Computed values

At the HSE06 level, YRh2GaBC in Fmm2 (remark: doubtful: the cell and its end members may not have kept one structure) shows a ΔH_mix relative to YRh2B2C (I4/mmm) and YRh2Ga2C (I4/mmm) of -8.579 meV/atom.